Simulation summary

bare Co(0001), ordered monolayer of the alkyne C20H38 (R-C≡CH → RCC* + ½ H2, R = octadecyl), 3.81 molecules per nm², 1 per cell by optB88-vdW on rev-vdW-DF2 geometries (remark: not checked against measurements; noisy by about 0.05 eV) => work function of the uncoated surface 5.24 eV
hydroxylated m-HfO2(-111) surface with 2.3 nm⁻² terminal and 2.3 nm⁻² bridging OH, reaction O-H* + SiI4 → O-SiI3* + HI (first ligand exchange), 1.31 nm² cell by r²SCAN+rVV10 (remark: not checked against measurements; the reference surface relaxed to a lower form; the surface rearranged as it relaxed) => reaction energy (from the separated reactants to the separated products) -1.25 eV, reaction energy (from the separated reactants to the adsorbed products, before desorption) -1.76 eV, desorption energy of the gaseous product 0.51 eV